Calculated properties

Within r2SCAN, monoclinic AuBiO2 in C2/m, No. 12 is found to have a volume of 18.1 Å³ per atom. tetragonal Nb2IrPd in P4/mmm, No. 123 was studied in r2SCAN, where its density of states within about 0.2 eV of the Fermi level equals 0.744 states/eV per atom, its mean Fermi velocity equals 5.179 10⁵ m/s, its Drude plasma energy (mean over directions) equals 6.522 eV, its Drude plasma energy (in the basal plane) equals 6.984 eV, its Drude plasma energy (along c) equals 5.483 eV and its resistivity times mean free path, ρλ (mean over directions) equals 6.973 10⁻¹⁶ Ω m².